Computed values

* ZrNbO4F (C2/m): mTASK (remark: doubtful) hole effective mass (harmonic mean over directions) 4.438 m₀
* Cu8Ge (100) (I4/mmm), thickness t = 7.6 Å: mBEEF work function 4.5 eV